Calculated properties

[r²SCAN] SrAgCu [I-4m2, No. 119], (100) facet, 4.3 Å thick film: work function = 3.25 eV
[r²SCAN] Ba3GaO5 [I4/mcm, No. 140], neutral missing Ba atom (v_Ba) (8-fold site), 36-site supercell: mean outward shift of the defect site's first shell of neighbours = 0.180 Å, largest shift of a host atom = 0.222 Å